Within DFT-HSE06, tetragonal HfSnO4 (P-4m2) (at a pressure of 6 GPa) is found to have a computed smallest direct gap of 3.666 eV.
Within DFT-HSE06, AuIn3Bi3 (I4mm) (remark: doubtful: it includes the strain energy of another functional's geometry) is found to have an energy of formation of 0.07 eV/atom.
hexagonal Re6CoNi (P-6m2) was studied in DFT-r2SCAN, where its volume equals 13.7 Å³/atom.
C5FeO5 (C2/c) (at 4.5 GPa) was studied in HSE06+D3(BJ), where its computed smallest direct gap equals 4.716 eV.